Task: estimate the PBEsol result for Ba6Ni5O15 [R32].
Answer: mean atomic volume 13.6 Å³/atom

Task: estimate the HSE06 result for ilmenite CdSnO3 [R-3] (+2% uniaxial strain along [11-20]).
Answer: unit-cell parameter c 14.99 Å, crystallographic density Dx 7.096 g/cm^3, mean NN distance 2.084 Å, d_min(Cd–first shell) 2.221 Å, distance from Cd to its farthest first-shell neighbor 2.513 Å and average strain perpendicular to the loading direction -0.685 %
When unstrained CdSnO3 (ilmenite, R-3) is measured, a = 5.454, c = 14.968 Å. When unstrained CdSnO3 (perovskite type, Pnma) is measured, the density is 7.615 g/cm³ (X-ray cell volume).